Computed values

1. CsTl2PBr6 (space group R3m): r2SCAN+rVV10 distance to the next valence band 0.63 eV
2. YFeF5 (space group C2/c): r2SCAN+U elastic constant (C11) 210 GPa, elastic constant (C12) 39.7 GPa, elastic constant (C13) 69.1 GPa, elastic constant (C22) 138 GPa, elastic constant (C23) 73.0 GPa, elastic constant (C33) 133 GPa
3. Ba3GaAs3 (space group Cmce): r2SCAN+rVV10 shifted to the HSE06 gap computed onset above band gap 0.15 eV, onset of direct absorption at 10 per μm 1.94 eV, direct absorption at 589 nm 15 per μm, efficiency of an ideal solar cell 0.5 μm thick by direct absorption 27.9 %
4. C8H20Ga2O2 (space group P-1): r2SCAN+rVV10 computed band gap 4.9 eV